First-principles data

Q: What does rev-vdW-DF2 give for an ordered monolayer of the aminosilane C12H29NSi (O-H* + R-SiMe2(NMe2) → O-SiMe2R* + HNMe2, R = octyl) on hydroxylated rutile SnO2(110), with 4.7 terminal OH and 4.7 bridging OH per nm² (2.33 molecules per nm², 1 per cell) (remark: sensitive to the slab's thickness)?
A: The number of gauche defects in the chains is 0 per cell, the average number of bonds formed with the substrate is 1 per molecule and the molecule–substrate bond length d(Si–O) is 1.69 Å.

Task: estimate the rev-vdW-DF2 result for an ordered monolayer of the phosphonic acid C6H6F9O3P (R-PO(OH)2 → RPO3H* + ½ H2, R = 1H,1H,2H,2H-perfluorohexyl) on clean silver (111) surface (grafting density 3.47 molecules/nm², 1 per simulation cell).
Answer: number of gauche defects in the chains 0 per cell, average number of bonds formed with the substrate 3 per molecule and average O(molecule)–Ag(surface) bond distance 2.39 Å

Q: What does rev-vdW-DF2 give for an ordered monolayer of the carboxylic acid C11H5F17O2 (R-COOH → RCOO* + ½ H2, R = 1H,1H,2H,2H-perfluorodecyl) on bare Au(111) (2.75 molecules per nm², 1 per cell) (remark: without the herringbone reconstruction)?
A: The number of gauche defects in the chains is 0 per cell, the average number of bonds formed with the substrate is 2 per molecule and the average O(molecule)–Au(surface) bond distance is 2.25 Å.

Q: What does rev-vdW-DF2 give for an ordered monolayer of the carboxylic acid C12H22O2 (R-COOH → RCOO* + ½ H2, R = undec-10-enyl) on clean tantalum (110) surface (grafting density 4.35 molecules/nm², 1 per simulation cell) (remark: a carboxylate has bent over, and binds through its carbon too)?
A: The number of gauche defects in the chains is 0 per cell, the average number of bonds formed with the substrate is 9 per molecule, the average O(molecule)–Ta(surface) bond distance is 2.32 Å and the average C(molecule)–Ta(surface) bond distance is 2.50 Å.

Q: What does rev-vdW-DF2 give for an ordered monolayer of the silanetriol C12H28O3Si (O-H* + R-Si(OH)3 → O-Si(OH)2R* + H2O, R = dodecyl) on Si(111), with one OH on each top Si atom (grafting density 3.91 molecules/nm², 2 per simulation cell) (remark: the silanes aren't cross-linked)?
A: The number of gauche defects in the chains is 0 per cell, the average number of bonds formed with the substrate is 1 per molecule and the average Si(molecule)–O(surface) bond distance is 1.68 Å.

Q: What does rev-vdW-DF2 give for an ordered monolayer of the sulfonic acid C8H18O3S (R-SO3H → RSO3* + ½ H2, R = octyl) on pristine RuAl(110) (grafting density 3.99 molecules/nm², 1 per simulation cell) (remark: r2SCAN+rVV10's magnetism here may be an artefact)?
A: The number of gauche defects in the chains is 0 per cell, the average number of bonds formed with the substrate is 2 per molecule and the average O(molecule)–Ru(surface) bond distance is 2.14 Å.

Task: estimate the rev-vdW-DF2 result for an ordered monolayer of the carboxylic acid C13H23F3O2 (R-COOH → RCOO* + H*, R = 12,12,12-trifluorododecyl, H* on a surface anion) on uncovered (110) surface of TiO2 with the rutile structure (grafting density 2.61 molecules/nm², 1 per simulation cell) (remark: sensitive to the slab's thickness).
Answer: number of gauche defects in the chains 0 per cell, average number of bonds formed with the substrate 2 per molecule and average O(molecule)–Ti(surface) bond distance 2.07 Å